Calculated properties

Task: estimate the HISS+SOC result for the (001) surface of WTiO4 [P21] (10.1 Å film).
Answer: calculated band gap 0.9 eV

Task: estimate the hybrid DFT (HSE06) result for the (100) face of Mo1 Ru1 V1 [No. 129] (7.5 Å thick).
Answer: calculated band gap 0.0 eV

Task: estimate the MS2 result for Bi2 Ca2 Cs1 Rb1 [No. 99].
Answer: calculated band gap 1.1 eV

Q: What does DFT (r2SCAN) give for Fe1 Hf6 Ni1 [No. 139]?
A: The calculated band gap is 0.0 eV.

Task: estimate the hybrid DFT (HSE06) result for the (010) face of ordered Cd0.25Zn0.75Te [No. 8] (6.5 Å thick).
Answer: calculated band gap 2.4 eV

Q: What does hybrid DFT (HSE06) give for the (11-20) face of Mg1 S3 Se1 Zn3 [No. 156] (5.8 Å thick)?
A: The calculated band gap is 3.6 eV.

Q: What does HSEsol give for the (100) surface of GaAl4AsSb4 [Imm2] (8.6 Å film)?
A: The calculated band gap is 1.4 eV.

Q: What does optB88-vdW give for HgZn3Se4 [P3m1]?
A: The calculated band gap is 0.3 eV.

Task: estimate the DFT (r2SCAN) result for the (110) face of chalcopyrite MgSnSb2 (9.2 Å thick).
Answer: calculated band gap 0.6 eV

Q: What does hybrid DFT (HSE06) give for Ag2CdAlTe4 [C2]?
A: The calculated band gap is 0.0 eV.

Task: estimate the hybrid DFT (HSE06) result for the (100) surface of Cs2TlCl5 [I4mm] (7.7 Å film).
Answer: calculated band gap 3.8 eV

Task: estimate the HSE06+D3(BJ) result for a free-standing 2D crystal of Pt3 S2 Se3 Te1 [No. 8] (1L).
Answer: calculated band gap 1.8 eV

Q: What does SCAN give for Ir1 Sc6 Se1 Te1 [No. 190]?
A: The calculated band gap is 0.0 eV.

Task: estimate the DFT (PBEsol) result for a (100) film of NbPt (about 9 Å thick, with Ta for the outermost Nb).
Answer: calculated band gap 0.0 eV

Task: estimate the DFT (LDA) result for the (001) face of Mg1 Zn2 [No. 15] (9.7 Å thick).
Answer: calculated band gap 0.0 eV
In experiments on bulk Mg1 Zn2 (phase not stated), the band gap is 0 eV (metallic, no gap).

Q: What does hybrid DFT (HSE06) give for the (11-20) face of Ba1 Ga1 H1 Sn1 [No. 156] (9.0 Å thick)?
A: The calculated band gap is 0.8 eV.

Task: estimate the DFT (LDA) result for a (110) film of MnCo2Al (about 10 Å thick).
Answer: calculated band gap 0.0 eV

Task: estimate the DFT (r2SCAN) result for the (11-20) face of Cd1 In1 P1 Se1 [No. 160] (10.5 Å thick).
Answer: calculated band gap 1.5 eV

Task: estimate the hybrid DFT (HSE06) result for La6 Ni1 Sn2 [No. 225].
Answer: calculated band gap 0.0 eV

Task: estimate the hybrid DFT (HSE06) result for FePtNi2 [I-4m2].
Answer: calculated band gap 0.0 eV

Q: What does DFT (r2SCAN) give for the (100) face of N1 Pt1 V3 [No. 12] (17.6 Å thick)?
A: The calculated band gap is 0.0 eV.

Task: estimate the hybrid DFT (HSE06) result for Co3Pd [P-6m2].
Answer: calculated band gap 0.0 eV

Q: What does DFT (r2SCAN) give for Li8Be4Sn3Ge [P-43m]?
A: The calculated band gap is 0.2 eV.

Q: What does HSE03 give for Fe3 Ni2 Pt2 [No. 2]?
A: The calculated band gap is 0.0 eV.